Calculated properties

According to DFT (r2SCAN), a neutral O monovacancy (next to 3 Co) in Co3Ni2O8 (space group C2/m) (pure-element reservoirs, 26-atom supercell) (remark: doubtful) has an E_form of 2.99 eV.
At the DFT (LDA) level, neutral Li in an interstitial position in SrHfP2 (space group R3m) (pure-element reservoirs, 28-atom supercell) (remark: doubtful: it includes the strain energy of another functional's geometry) shows an E_form of -0.88 eV.
At the DFT (LDA) level, a neutral Mo-on-W antisite in WMo2S5Te (space group P3m1) (63-atom cell, from the pure elements) (remark: doubtful: it includes the strain energy of another functional's geometry) shows an E_form of -0.21 eV.
According to hybrid DFT (HSE06), a neutral K self-interstitial in KAgC2 (space group P4/mmm) (pure-element reservoirs, 32-atom supercell) (remark: doubtful: it includes the strain energy of another functional's geometry) has an E_form of 0.51 eV.
According to DFT (LDA), neutral Sb on the Ga site in ordered Ga0.25Al0.75Sb (space group I-42m) (pure-element reservoirs, 32-atom supercell) (remark: doubtful: it includes the strain energy of another functional's geometry) has an E_form of 1.33 eV.
According to PET-OMat-S+D3(BJ) (machine-learned potential), a neutral Na monovacancy (site 1 of 2) in Na2SrSnI6 (space group R3) (pure-element reservoirs, 40-atom supercell) has an E_form of 2.44 eV.
At the PET-MAD-S 1.6 (machine-learned potential) level, a neutral Hf vacancy in Hf2PdH2 (space group I4/mmm) (25-atom cell, from the pure elements) shows an E_form of 1.92 eV.
According to vdW-DF-cx, a neutral As monovacancy (site 1 of 2) in La4BiAs2Se (space group P2/m) (pure-element reservoirs, 32-atom supercell) (remark: doubtful: it includes the strain energy of another functional's geometry) has an E_form of 4.34 eV.
According to hybrid DFT (HSE06), neutral Ge on the Ir site in Rh3IrGe4 (space group Pm) (pure-element reservoirs, 32-atom supercell) (remark: doubtful: it includes the strain energy of another functional's geometry) has an E_form of 0.96 eV.
According to DFT-PBEsol, a neutral Sb self-interstitial in ordered In0.625Al0.375Sb (space group Cm) (pure-element reservoirs, 48-atom supercell) has an E_form of 2.03 eV.
According to r2SCAN+rVV10, a neutral Cu monovacancy in V2PdCu (space group P4/mmm) (pure-element reservoirs, 32-atom supercell) has an E_form of 2.04 eV.
At the rVV10 level, a neutral Sb monovacancy (8-fold site) in CsKSb3 (space group Fmmm) (pure-element reservoirs, 30-atom supercell) (remark: doubtful: it includes the strain energy of another functional's geometry) shows an E_form of 0.97 eV.
At the DFT (r2SCAN) level, a neutral Mo-on-Nb antisite in TiNbMo6 (space group P4/mmm) (32-atom cell, from the pure elements) shows an E_form of 0.07 eV.
At the r2SCAN+SOC level, neutral Nb on the Sb site in Nb5GaSb2 (space group C2/c) (pure-element reservoirs, 32-atom supercell) (remark: doubtful: it includes the strain energy of another functional's geometry) shows an E_form of 1.51 eV.
According to DFT-PBEsol, a neutral In monovacancy (site 2 of 2) in Sc3In2Al3N8 (space group P3m1) (pure-element reservoirs, 48-atom supercell) has an E_form of 6.47 eV.
At the DFT-PBEsol level, a neutral O interstitial in Sn3SiO8 (space group Immm) (36-atom cell, from the pure elements) shows an E_form of 1.94 eV.